Computed values

Calculations on BaAuInAs2 (space group P3m1) (-3% uniaxial strain along [0001]) with MACE-MPA-0 (machine-learned potential) yield a strain energy per atom of 3.458 meV per atom and a stress along the uniaxial loading direction (positive for tension) of -1.357 GPa.
With GFN1-xTB (tight binding), we obtain for 4H-CSi (space group P6_3mc) (-1% uniaxial strain along [11-20]) a strain energy per atom of 1.254 meV per atom and a stress along the uniaxial loading direction (positive for tension) of -3.565 GPa.